Calculated properties

Pb<sub>4</sub>CdSTe<sub>4</sub> (space group R3m), sheared by +3.6% between the [11-20] and [1-100] axes by HSE (remark: without LO-TO splitting) => highest phonon wavenumber at q = 0 (without LO–TO splitting) 196 cm^-1